[TASK] Ba2Mg2As2O (I4/mmm): directional harmonic mean hole mass ⟨1/mh*⟩⁻¹ = 0.579 m₀
[DFT-PBEsol] GaInAg2Te4 (I-42m): bulk elastic modulus = 47 GPa
[optPBE-vdW] Al2Zn2Ba (P4/mmm): average DOS within approximately ±0.2 eV of the Fermi level = 0.420 states/eV per atom
[DFT (LDA)] VAgLiKTe4 (I-4): ΔHf = -0.38 eV atom⁻¹
[DFT-PBEsol] In2Zr4CO (P-3m1): volume per atom = 17.4 Å^3/atom
[DFT-PBEsol] Ta4Pt3 (P6/mmm), on the lattice of Ta4Co3 (remark: doubtful): average DOS within approximately ±0.2 eV of the Fermi level = 0.450 states/eV per atom
[PET-OMAD-S (machine-learned potential)] Mg3Cd3Zn4Sn2 (I4/mmm) (remark: doubtful: the cell and its end members may not have kept one structure): enthalpy of mixing ΔH_mix from the P4/mmm end members Mg3Zn2Sn and Cd3Zn2Sn = -16.33 meV per atom
[rVV10] AuCN (P6mm): volume per atom = 17.1 Å^3/atom
[DFT-PBEsol] ZrTiSi2O8 (Immm): bulk elastic modulus = 249 GPa
[DFT (LDA)] ordered Sc0.875Ga0.125N (I4/mmm) (remark: doubtful: it includes the strain energy of another functional's geometry): ΔHf = -2.12 eV atom⁻¹
[PBEsol+DMFT] L12 MnNi3 (Pm-3m), +2% uniaxial strain along [110], other dimensions held: largest lasting magnetic moment of any d shell in the paramagnetic regime = 3.486 μB, largest instantaneous d-electron local moment = 3.656 μB
[PET-OMat-S (machine-learned potential)] AgCu2Br4 (I-4): volume per atom = 28.0 Å^3/atom
[DFT-PBEsol] PbSn2Ir3 (R32): volume per atom = 19.7 Å^3/atom
[PET-OMat-S (machine-learned potential)] ordered Hf0.75Ti0.25C (Pmmm): bulk elastic modulus = 232 GPa
[DFT-PBEsol] Mg2Sb2S4BrCl (Cm): calculated bandgap = 1.91 eV
[PET-OMat-S (machine-learned potential)] Mo2Zr2C3 (R-3m): Hill shear modulus = 106.7 GPa, VRH Young's modulus = 276.7 GPa, C11 = 399.6 GPa, C12 = 137.2 GPa, C13 = 148.9 GPa, C33 = 366.9 GPa